Calculated properties

crystal, symmetry, case, method, remark, result
"InAlP2:Si (P-4m2, [Si] = 6.8×10²⁰ cm⁻³, 6.25% of Al sites)", -, "neutral dopants arranged periodically in an ordered alloy, fixed undoped r2SCAN cell, without spin-orbit interaction", TASK on r2SCAN geometries, not checked against measurements; the band edge that is followed isn't the host's outermost in this method, theoretical forbidden energy gap of the dopant-free host 2.574 eV
α-cristobalite SiO2(101) with 4.9 single silanols per nm², -, "band of the O-H stretch of OH bonded to Si (one mode per cell) at the reacting site before the step B-O-H* + Hf(NMe2)4 → B-O-Hf(NMe2)3* + HNMe2 (earlier: BCl3 binds at O-H and loses Cl as HCl, then H2O replaces the grafted group's Cl with OH, releasing HCl (twice)), 1.6 nm² cell", r2SCAN+rVV10, not checked against measurements, surface-normal component of the infrared intensity per cell 18 km/mol
wurtzite aluminium nitride, -, "gallium-on-aluminum substitution next to a titanium-on-aluminum substitution, charge 0, spin 1/2, about C1 symmetry, nucleus: Al with 4 N at 1.88 to 1.90 Å, 3.0 Å from the atom with the most spin", DD-PBE0 on HSE06 geometries, "the sign means little, as η is near 1", ²⁷Al quadrupolar coupling constant -2.07 MHz
gaseous TaF5(NMe3), -, name: pentafluoro(trimethylamine)tantalum, binary-encounter-Bethe (BEB) theory on G0W0 levels//ωB97X-D3(BJ), not checked against measurements, total ionisation cross section σ_ion for 100 eV electrons 19.9 Å²; total ionisation cross section σ_ion for 200 eV electrons 17.4 Å²; total ionisation cross section σ_ion for 500 eV electrons 11.0 Å²; total ionisation cross section σ_ion for 1000 eV electrons 6.90 Å²
"P42/nmc tetragonal Hf0.5Zr0.5O2, Sr on 3.12% of cation sites, compensating O vacancies on 1.56% of O sites", -, "epitaxially strained to the (001) plane of the polar phase at 0% biaxial strain, in its own lowest-energy orientation, single Zr16Hf15SrO63 SQS", PBEsol, "the same calculation in r2SCAN+rVV10 missed its lab check; the tetragonal cell is distorted, and is tetragonal only on average", total energy relative to the ferroelectric orthorhombic (Pca2_1) film 36.2 meV per formula unit
the aqueous cleavage of the Si-C bond of Si(OH)2F-CH3 (a cluster model of a low-k organosilicate) by H3PO4, -, "3 further explicit waters, etchant at 1 mol/L, associative path", ωB97M-V/SMD//B3LYP-D4, this method missed its lab check, "ΔE_elec of the reactant complex vs. separated reactants -48.2 kJ mol⁻¹; Eel(TS1, Si-O formation) − Eel(separated reactants) -19.2 kJ mol⁻¹; electronic energy of the intermediate (IM, adduct) relative to the separated-reactant asymptote -26.8 kJ mol⁻¹; electronic energy at the second saddle point (breaking Si···C bond, 2 transfers of H) with the separated reactants taken as zero 102.6 kJ mol⁻¹; electronic energy of the post-reaction complex with respect to the separated reactants -121.4 kJ mol⁻¹"
CH3CH(CH3)OH* decomposition to CH3CH(CH2)OH* and H* on the (0001) face of ruthenium carrying 2.5 acetylacetonate groups per square nanometer, -, "1.59 nm² cell, acac: acetylacetonate", optB88-vdW//rev-vdW-DF2, the same calculation in rev-vdW-DF2 missed its lab check on clean surfaces' barriers; any barrier to entering the layer is left out, saddle-point energy with respect to the gaseous reactant -0.14 eV
reaction Al(CH3)* → Al* + CH3* on Al/Rh-terminated RhAl(110) precovered with 5.9 Al(CH3) per nm², -, periodic surface cell of 1.01 square nanometres, r2SCAN+rVV10//rev-vdW-DF2, "the same calculation in rev-vdW-DF2 missed its lab check on clean surfaces' barriers; the barrier may be too high, as the path starts above the reactants' lowest state; the saddle has no imaginary mode on a rigid slab", "energy barrier for the surface reaction from the adsorbed initial state 2.11 eV; change in apparent activation energy relative to the clean surface, both measured from the gas phase 1.38 eV"
Ta2AlC, P63/mmc, Ge on C's site, r²SCAN, -, "Ge site moment, m(Ge) 0 μB; relaxation volume 15.9 Å3; closest Ge-Ta contact 2.37 Å"
single Ga atom adsorbed on W(110), -, -, r2SCAN+rVV10, this method missed its lab check on metal adatoms, adsorption energy referenced to the isolated gas-phase atom (negative if bound) -3.910 eV
TMI on a clean Cu(110) surface, -, "coverage 0.93 per nm², reacted: split into InCH3 (on Cu) and 2 × CH3 (on Cu), 2 In-C bonds opened", r2SCAN+rVV10, -, shortest In-Cu bond length between adsorbate and surface 2.65 Å; shortest C-Cu bond length between adsorbate and surface 2.04 Å
a-In-Zn-O (cation ratio In:Zn = 1:3), -, "In atom (neighbours O at 2.01, 2.02, 2.09 and 2.16 Å; nearest metal Zn at 2.98 Å; 2.45 Å from the defect) at an O vacancy (charge +2; the missing O was bonded to 2 In and 2 Zn; nearest metals In at 2.4 Å, In at 2.5 Å, Zn at 2.5 Å, Zn at 2.9 Å and Zn at 2.9 Å)", LAK on r2SCAN geometries, "such values missed their lab check, which had only other elements; a learned potential made the glass", ¹¹⁵In nuclear quadrupole coupling constant (C_Q) 329 MHz; η (EFG) 0.65
second transition state in the aqueous cleavage of the Si-O bond of Si(CH3)3-OH (a cluster model of a low-k organosilicate) by water (helped by H3PO4), -, "3 further explicit waters, etchant at 1 mol/L, associative path; at this point: Si-O breaks and H transfer", ωB97M-V/SMD//B3LYP-D4, -, WBI(Si–O_leaving) 0.19; IAO partial charge of the central Si 1.52 e; IAO atomic charge on the departing O atom -0.75 e
ceria (ceric oxide), "Fm-3m, #225", "scandium-on-cerium substitution next to an oxygen-site vacancy, charge +1, atom: O with 1 Sc at 2.25 Å and 3 Ce at 2.26 to 2.50 Å, 2.3 Å from the defect", PBEsol ΔSCF on r2SCAN geometries, such values missed their lab check, O 1s core-level shift (CLS) referenced to the ideal bulk crystal -0.08 eV
tetragonal hafnium(IV) silicate, "I4_1/amd, #141", "cobalt-on-hafnium substitution, charge +1, spin 3, about C1 symmetry, nucleus: O with 1 Si at 1.63 Å, 1 Co at 1.97 Å and 1 Hf at 2.25 Å, 1.97 Å from the atom with the most spin", DD-PBE0 on HSE06 geometries, "a lower, rearranged state exists; the ground state is unsure", ¹⁷O Fermi contact term -12.8 MHz; A_dip(¹⁷O) (A∥ = A_iso + 2A_dip) 1.97 MHz; ∫(ρ↑ − ρ↓) dV over the atom's Voronoi cell 0.117 electrons
a-In-Ga-O (cation ratio In:Ga = 1:5), -, "O atom (bonded to 2 Ga; 1.76 Å from the defect) at interstitial H (charge +1; as a hydroxyl; nearest metals Ga at 2.5 Å, Ga at 2.6 Å, In at 2.7 Å, Ga at 3.2 Å and Ga at 3.4 Å)", r²SCAN, such values missed their lab check; a learned potential made the glass; includes a lasting rearrangement of the glass, ¹⁷O NMR quadrupolar coupling parameter C_Q 4.75 MHz; η (EFG) 0.60
amorphous InGaZnO4 with 6.9 OH groups/nm², -, "O atom (in C2H7OSn; bonded to H and Sn; accepting an H bond from O, donating an H bond to O) of the adsorbed product of the step O-SnMe3* + H2O → O-SnMe2(OH)* + CH4 (earlier: SnMe4 binds at O-H and loses Me as CH4), at a coverage of 0.86/nm²", HSE06 ΔSCF on r2SCAN+rVV10 geometries, "its lab check passed, but had no case like this; one small patch, and a learned potential made the glass; the surface is metastable, as it has a lower form; the product may have lower forms", BE(O 1s) relative to E_vac of the surface prior to adsorption (single-line experimental calibration) 536.12 eV; O 1s core-level shift with respect to the substrate line 1.58 eV
baddeleyite-type hafnium(IV) oxide, -, "barium-on-hafnium substitution next to a copper interstitial, charge +1, spin 1, about C1 symmetry, nucleus: Cu with 4 O at 1.90 to 1.93 Å and 2 Hf at 2.55 to 2.56 Å, part of the defect and with the most spin", HSE06, "transition-metal guests' couplings missed their lab check; much of the isotropic part may be the PAW potential's error; the orbital term is left out, and may be large", smallest-magnitude principal value of the ⁶³Cu hyperfine tensor -58.9 MHz; intermediate-magnitude principal value of the ⁶³Cu hyperfine tensor -62.9 MHz; ⁶³Cu hyperfine A-tensor eigenvalue with the largest absolute value -445 MHz; A_iso^core(⁶³Cu) -95.9 MHz
clean Re(0001), -, "ordered monolayer of the carboxylic acid C5H10O2 (R-COOH → RCOO* + ½ H2, R = butyl), 3.81 × 10¹⁴ molecules/cm², 1 per cell", r2SCAN+rVV10 on rev-vdW-DF2 geometries, not checked against measurements, "per-molecule reaction energy ΔEr (from the uncoated surface and gaseous reactant, ΔEr < 0 favorable) -1.91 eV; bare-surface work function Φ0 5.18 eV"
the gas-phase oxidative addition Ru(CH2CHCH2)2 + Si2H6 → Ru(CH2CHCH2)2(SiH3)2, -, -, PW6B95-D3(BJ)//ωB97X-D3(BJ), the same calculation in ωB97M-V missed its lab check on transition metals' reaction enthalpies, H(products) − H(reactants) at 298 K -200.0 kJ mol⁻¹
"α-Al2O3(0001) (hydroxylated, 15.3 μ-OH/nm²)", -, "ordered monolayer of the aminosilane C10H16F9NSi (O-H* + R-SiMe2(NMe2) → O-SiMe2R* + HNMe2, R = 1H,1H,2H,2H-perfluorohexyl)", optB88-vdW on rev-vdW-DF2 geometries, this kind of calculation missed its lab check, "optimal packing density among 2.04, 2.56 and 3.41 (lowest energy per molecule) 2.04 molecules/nm²"
clean MgO(100) slab, -, "band of the rock of CH3 bonded to N (the 2nd highest in wavenumber of 3 such; one mode per cell) at the reacting site after the step SiMe3(NMe2) → SiMe3* + NMe2*, slab model with a cell area of 1.4 nm²", r2SCAN+rVV10, not checked against measurements; the product may have lower forms, surface-normal component of the infrared intensity per cell 7.9 km/mol
β-gallium sesquioxide, -, "selenium-on-oxygen substitution, 4-fold Ga-coordinated O site, mean distance 2.01 Å, total magnetic moment 0 μB for q = +4 and 1 μB for q = +3, metastable configuration for q = +3", DD-r2SCAN, it has rearranged away from the named sites; one charge is never the lowest (negative U); an unsure charge correction; such values missed their lab check, "vertical excitation energy from the defect level to the CBM, initial charge state +3 4.79 eV"
Sc adatom on free-standing 1L 1H-MoTe2 with one V_Mo point defect, -, -, rev-vdW-DF2 on r2SCAN+rVV10 geometries, the same calculation in r2SCAN+rVV10 missed its lab check, "Eb at the lowest-energy site, relative to the free atom (positive = bound) 8.41 eV; saddle-point energy for permeation relative to the free atom -4.01 eV; ΔE_min (ref. adatom on pristine sheet) -6.70 eV; transition-state energy for passing through the sheet, relative to an adatom on the pristine sheet -2.30 eV"
Sb ad-cluster of 5 atoms on Rh(111), -, "lowest-lying isomer found, unreacted with the support", r2SCAN+rVV10, this method missed its lab check; the program warned about an electronic state; the slab's magnetism may be an artefact, "Eb/n relative to isolated adatoms (positive = attractive) -0.06 eV; detachment energy of one atom to an isolated adatom -0.13 eV; cohesive energy per atom of the adsorbed cluster, including its bonding to the surface, vs. free atoms (positive = bound) 4.71 eV; fragmentation energy, N → 3 + 2 atoms, both fragments adsorbed -0.25 eV"
cubic molybdenum, "Im-3m, #229", "Bi solute atom at the (110) surface, (5 4 -1) vicinal without reconstruction, 11.5 Å wide terraces separated by steps running along [1-11], Bi–Bi spacing 8.1 Å parallel to the steps", PBEsol, the same calculation in r2SCAN+rVV10 missed its lab check, "E_terrace − E_step (total energies at the most stable site of each kind, positive if the step is preferred) 0.57 eV; change in step energy per unit length on moving Bi from the terrace to the step -71 meV/Å; log10 of the step-to-terrace site occupancy ratio (most stable site of each, dilute Boltzmann estimate at 25 °C) 9.7; log10 of the step-to-terrace site occupancy ratio (most stable site of each, dilute Boltzmann estimate at 200 °C) 6.1; log10 of the step-to-terrace site occupancy ratio (most stable site of each, dilute Boltzmann estimate at 400 °C) 4.3"
hexagonal AlTi2N, "P6_3/mmc, #194", "Cl bound to the Ti vacancy, Cl coordinated by 3 Ti, one Al displaced from its lattice site onto the Ti sublattice, vacancy formation energy included, Cl from HCl releasing H2, elemental Ti reference", PBEsol on rescaled r2SCAN geometries, not checked against measurements, solution energy E_sol excluding zero-point energy 3.70 eV; energy of dissolution (r2SCAN ZPVE included) 3.70 eV
"Sn-doped InAlP2 (P-4m2, 1.4×10²¹ cm⁻³, 12.5% of Al sites substituted)", -, "neutral dopants arranged periodically in an ordered alloy, fixed undoped r2SCAN cell, without spin-orbit interaction", LAK on r2SCAN geometries, not checked against measurements; one dopant per cell can't show mixed charge states, number of free carriers per dopant atom in the host bands 0.00
hexagonal molybdenum monophosphide, "P-6m2, #187", "O_i migration, highest-D direction, near-isotropic, exposed to O2 at 1 bar, Henrian behavior and no compound precipitation assumed", r2SCAN+rVV10 + harmonic transition-state theory on rescaled r2SCAN geometries and vibrations, not checked against measurements, log10 permeability in atoms/(m·s) at 100 °C -16.2; log10 permeability in atoms/(m·s) at 400 °C -0.8; log10 permeability in atoms/(m·s) at 800 °C 6.4
amorphous In-Ga-Zn oxide (In:Ga:Zn = 5:1:6), -, "Ga atom (bonded to 4 O; 3.52 Å from the defect) at an O vacancy holding one H (charge +1; as H on metal; the missing O was bonded to 3 In; nearest metals In at 2.1 Å, In at 2.3 Å, In at 2.5 Å, Zn at 3.4 Å and In at 3.5 Å)", HSE06 on r2SCAN geometries, such values missed their lab check; a learned potential made the glass, C_Q(⁷¹Ga) 28.0 MHz
pristine wurtzite ZnO(10-10), -, "Mo atom (in ClMoO2; bonded to 2 O and Cl, and to 2 O of the surface) of reacted MoO2Cl2 (split into ClMoO2 (on O and Zn) and Cl (on Zn)), at a coverage of 0.75/nm²", HSE06 ΔSCF on r2SCAN+rVV10 geometries, "its lab check passed, but had no case like this; its calibration, in a metal, may not carry over; other products may be lower; less sure, as electrons probably drifted into a level that the hole pulls down; functionals disagree widely; less sure for a transition metal in a compound", BE(Mo 3d5/2) relative to E_vac of the surface prior to adsorption (single-line experimental calibration) 238.08 eV
gaseous SeO2Br2, -, name: dibromodioxoselenium, G0W0@ωB97X-D3(BJ)//ωB97X-D3(BJ), -, "binding energy of the occupied level numbered 1 from the HOMO, degenerate sets counted once 11.7 eV; binding energy of the occupied level numbered 2 from the HOMO, degenerate sets counted once 11.7 eV; binding energy of the occupied level numbered 3 from the HOMO, degenerate sets counted once 11.7 eV; binding energy of the occupied level numbered 4 from the HOMO, degenerate sets counted once 12.1 eV; binding energy of the occupied level numbered 5 from the HOMO, degenerate sets counted once 12.4 eV; binding energy of the occupied level numbered 6 from the HOMO, degenerate sets counted once 12.8 eV"